We ran r2SCAN+rVV10//rev-vdW-DF2 on MoCl$_{4}$ adsorbed on Mo(321) already carrying 10.8 H adatoms per square nanometre (in-plane cell area 1.11 nm²) (remark: the same calculation in rev-vdW-DF2 missed its lab check on clean surfaces; an adsorbed state may be short-lived; it may split as it lands) and found that its energy of adsorption (negative = exothermic) is -4.88 eV and its adsorption energy difference from the bare surface (positive if weaker) is 1.33 eV.